PBEsol gives ZrTi2VN4 in F222 a lattice parameter a of 6.070 angstrom, a length of lattice vector b of 6.086 angstrom and a lattice parameter c of 8.525 angstrom. r2SCAN predicts that Re on the Al site (Re(Al)) in Ti3Al in P63/mmc (1/6 substitution) has a lattice parameter a of 5.739 angstrom, a lattice parameter c of 4.634 angstrom, an average distance from the dopant site to its 12 nearest neighbors of 2.824 angstrom and a relative change in mean atomic volume of -0.242 %. PBEsol gives gamma-Ni2SiO4 a lattice parameter a of 8.019 angstrom. Experimentally, Ni2SiO4 (Fd-3m) has a = 8.042 Å (spinel, X-ray powder diffraction). r2SCAN gives Fe on the Ti site (Fe(Ti)) in alpha-PbO2-type TiO2 (1/8 substitution) a lattice parameter a of 4.537 angstrom, a length of lattice vector b of 5.515 angstrom, a lattice parameter c of 4.870 angstrom, an average distance from the dopant site to its 6 nearest neighbors of 1.938 angstrom and a relative change in mean atomic volume of -0.644 %. HSE06 gives Ni on the Ta site (Ni(Ta)) (site 1 of 2) in BiTaO4 in P-1 (1/4 substitution) a lattice parameter a of 5.448 angstrom, a length of lattice vector b of 7.562 angstrom, a lattice parameter c of 7.677 angstrom, an average distance from the dopant site to its 6 nearest neighbors of 1.878 angstrom and a relative change in mean atomic volume of -5.806 %. r2SCAN gives Hg on the Al site (Hg(Al)) in ScInAl2N4 in C2/m (1/8 substitution) a lattice parameter a of 10.30 angstrom, a length of lattice vector b of 3.117 angstrom, a lattice parameter c of 5.319 angstrom, an average distance from the dopant site to its 6 nearest neighbors of 2.300 angstrom and a relative change in mean atomic volume of 3.809 %. r2SCAN gives Ga on the Si site (Ga(Si)) in Ge5Si in P-6m2 (1/8 substitution) a lattice parameter a of 3.968 angstrom, a lattice parameter c of 19.66 angstrom, an average distance from the dopant site to its 4 nearest neighbors of 2.427 angstrom and a relative change in mean atomic volume of 0.254 %. r2SCAN predicts that KTl4Br5 in Immm has a lattice parameter a of 4.707 angstrom, a length of lattice vector b of 6.664 angstrom and a lattice parameter c of 23.63 angstrom. r2SCAN predicts that V11W2 in R-3m has a lattice parameter a of 4.882 angstrom and a lattice parameter c of 26.14 angstrom. PBEsol gives Tl substituting for Al (site 3 of 5) in La2GaAl7 in P-4m2 (2.86% Tl) a lattice parameter a of 4.352 angstrom, a lattice parameter c of 11.03 angstrom, an average distance from the dopant site to its 4 nearest neighbors of 2.726 angstrom and a relative change in mean atomic volume of 1.087 %. PBEsol predicts that a 2D sheet of CaMnCl6 has a lattice parameter a of 6.501 angstrom and a vertical distance between the top and bottom atoms of 2.664 angstrom. r2SCAN predicts that vanadium on the Nb site in Cs2NaNbOF5 in I4mm (1/4 substitution) has a lattice parameter a of 6.292 angstrom, a lattice parameter c of 8.723 angstrom, a mean separation between the doped site and its nearest neighbour (NN) of 1.642 angstrom and a relative change in mean atomic volume of -1.141 %. r2SCAN gives Fe2ZnAl in I4/mmm a lattice parameter a of 3.633 angstrom and a lattice parameter c of 7.713 angstrom. r2SCAN predicts that As on the Ti site (As(Ti)) in lithium niobate-type MgTiO3 (1/8 substitution) has a lattice parameter a of 5.069 angstrom, a lattice parameter c of 13.80 angstrom, an average distance from the dopant site to its 3 nearest neighbors of 1.794 angstrom and a relative change in mean atomic volume of 0.597 %. r2SCAN predicts that MgPd7As2Te2 in I4/mmm has a lattice parameter a of 3.944 angstrom and a lattice parameter c of 29.42 angstrom. r2SCAN gives As on the Te site (As(Te)) (next to 2 Cd and 2 Mg) in MgCd3Te4 in Amm2 (1/16 substitution) a lattice parameter a of 4.596 angstrom, a length of lattice vector b of 9.220 angstrom, a lattice parameter c of 12.97 angstrom, an average distance from the dopant site to its 4 nearest neighbors of 2.575 angstrom and a relative change in mean atomic volume of -1.502 %.